First-principles data

Crystal & Symmetry & System & Functional & Remark & Result \\
\hline
silver hexafluorotantalate & R$\bar{3}$m & - & DFT (PBEsol) & - & lowest optical phonon at the zone centre (negative if imaginary) -36.46 cm⁻¹; mean electronic relative permittivity 2.671; long-wavelength refractive index (mean over directions) 1.634; birefringence (extraordinary less ordinary index) 0.003 \\
Ge$_2$ZnS$_2$Te & P3m1 & - & r2SCAN meta-GGA & doubtful: it relaxed to a cell whose proportions differ from the given one's by over 8% & volume 25.9 Å³ per atom \\
CdTlPSe & R3m & - & WC & doubtful: it includes the strain energy of another functional's geometry & formation energy -0.17 eV per atom \\
IrPdSi$_2$ & Pmc2$_1$ & - & PET-OMat-S (machine-learned potential) & - & formation energy -0.63 eV per atom \\
Al4CO4 & Cmc21 & +1.5% uniaxial strain along [001] & HSE06 hybrid DFT & - & lowest optical phonon at the zone centre (negative if imaginary) 159.4 cm⁻¹ \\
In$_2$Al$_3$As$_3$P$_2$ & R3m & -0.5% biaxial strain in the (0001) plane & DFT (PBEsol) & - & static dielectric constant 12.5 \\
In$_3$Al$_3$As$_2$Sb$_4$ & P3m1 & - & SevenNet-l3i5 (machine-learned potential) & without LO-TO splitting & highest zone-center phonon frequency 309 cm⁻¹ \\
La$_3$NiAl$_5$ & P$\bar{6}$2m & - & DFT (PBEsol) & - & bulk modulus 67 GPa \\
Nb$_3$AlCN & P$\bar{3}$m1 & - & HISS & - & calculated band gap 0.00 eV \\
Pd2B & P63/mmc & - & PET-OMat-S (machine-learned potential) & - & lowest optical phonon at the zone centre (negative if imaginary) 37.25 cm⁻¹ \\
Mg$_2$Zr$_3$Cu & P4/mmm & - & MACE-MPA-0 (machine-learned potential) & - & volume 21.0 Å³ per atom \\
Mn$_3$FeNi$_2$ & P4/mmm & - & r2SCAN meta-GGA & - & density of states within about 0.4 eV of the Fermi level 0.465 states/eV per atom; spin polarisation near the Fermi level 46.27 %; largest spin moment on one atom 3.812 μB \\
Ag$_2$HfCl$_2$Br$_4$ & C2/m & - & DFT (PBEsol) & - & hole mass (harmonic mean over directions) 1.599 m_e \\
Sc2PtPd & Fm-3m & - & DFT-LDA & - & density of states within about 0.2 eV of the Fermi level 0.676 states/eV per atom; mean Fermi velocity 5.615 10⁵ m/s \\
Y$_2$VPO$_8$ & I$\bar{4}$m2 & - & DFT (PBEsol) & - & static dielectric constant 10.5 \\
Ca3Zn2Ga & P4/mmm & -1% biaxial strain in the (100) plane & HSE06 hybrid DFT & - & calculated band gap 0.00 eV \\
double perovskite MgLa$_2$GeO$_6$ & - & +3% uniaxial strain along [11-20] & HSE12+SOC & - & calculated band gap 6.35 eV \\
ordered Cd$_{0.25}$Zn$_{0.75}$Te & Pm & on the lattice of MgZn3Te4 & HSEsol+SOC & - & calculated band gap 1.58 eV \\
O3-NaCoO2 & R-3m & +2% biaxial strain in the (0001) plane & DFT (PBEsol) & doubtful & mean in-plane stress, positive in tension 6.956 GPa \\
Zn2HfO4 & C2/m & - & DFT (PBEsol) & - & static dielectric constant 16.7 \\
Zr$_3$TiV$_2$C$_6$ & P3m1 & - & r2SCAN+SOC & - & density of states within about 0.4 eV of the Fermi level 0.324 states/eV per atom \\
FeIr$_7$ & Fm$\bar{3}$m & at 10 GPa & r2SCAN meta-GGA & not the ground state; without LO-TO splitting & highest zone-center phonon frequency 228 cm⁻¹ \\
Zr7TiC2N2 & Imm2 & - & LAK & doubtful: it includes the strain energy of another functional's geometry & energy of mixing from Zr4CN and Ti4CN in the Cmmm structure 29.49 meV/atom \\
SnZn$_3$SSe$_3$ & P3m1 & - & DSH & - & calculated band gap 1.32 eV \\